Computed values

## W atom inserted into amorphous Ru$_{46}$W$_{28}$N$_{26}$, inserted into the largest voids, then relaxed, average over sites
r²SCAN results
remark: a learned potential made the glass
Bader charge of W (at rest): 1.42 e
Bader volume of W (at rest): 12.7 Å³
magnetic moment of W (at rest): 0 μB
distance from W to its nearest atom (at rest): 2.01 Å

## bare W(110), surface W atom (bonded to 10 W, and to N of the adsorbate; 0.2 Å above the adsorbate-free surface's top heavy atom) beside intact adsorbed HfCp(NMe2)3, coverage 0.88 per nm²
r2SCAN on r2SCAN+rVV10 geometries results
remark: partly dissociated, with a bond stretched by over 18%
Bader charge of W (ground state): 0.27 e
Bader charge of W (with the core hole, counting its charge): -0.34 e

## W atom inserted into amorphous Al$_3$O$_3$N, charge state +2, averaged over the lowest-energy site in each cell
r²SCAN results
remark: a learned potential made the glass
Bader charge of W: 1.08 e
net spin moment: 2 μB

## bare GaN(10-10), W atom (bonded to 6 F, and to N of the surface) of intact adsorbed WF6, coverage 1.01 per nm²
r2SCAN on r2SCAN+rVV10 geometries results
remark: partly dissociated, with a bond stretched by over 18%
Bader charge of W (ground state): 3.21 e

## extra W atom in organosilicate glass (SiCOH) with CH$_2$ as a quarter of its bridges, charge state 0, averaged over the lowest-energy site in each cell
r²SCAN results
remark: the glass is a bond-switching model
Bader charge of W: 1.69 e
net spin moment: 1.3 μB

## 2H-molybdenum disulphide, W replacing Mo adjacent to N replacing S (WMo–NS), 2H polytype, at the measured lattice, charge -1, atom: W with 1 N at 2.01 Å and 5 S at 2.41 to 2.42 Å, part of the defect
r²SCAN results
Bader charge of W (ground state): 1.56 e

## Ge(100)-(2×1), with one SH and one H on each dimer, and every SH on the same side of the row, W atom (in F5W; bonded to 5 F, and to S of the surface) of the adsorbed product of the step S-H* + WF6 → S-WF5* + HF, coverage 0.78 per nm²
r2SCAN on r2SCAN+rVV10 geometries results
remark: the product may have lower forms; less sure, as electrons probably drifted into a level that the hole pulls down
Bader charge of W (with the core hole, counting its charge): 2.77 e
adsorbate's gain of Bader electrons with the core hole (which overstates the charge transfer): 1.00

## W(001)/orthorhombic Hf$_{0.5}$Zr$_{0.5}$O$_2$/W(001) stack, W atom (bonded to 1 H at 1.79 Å, 1 O at 2.27 Å and 7 W at 2.64 to 3.28 Å; bonded to the added H; in the electrode's outer plane that the polarization points towards) at interstitial H (1.4 Å outside the electrode's outer plane that the polarization points towards) in a stack
r²SCAN results
remark: one small model of the interface
Bader charge of W (ground state): 0.29 e

## an extra W atom in amorphous GeSe, charge 0, mean over cells' lowest sites
r²SCAN results
remark: a learned potential made the glass
Bader charge of W: 0.92 e
net spin moment: 1 μB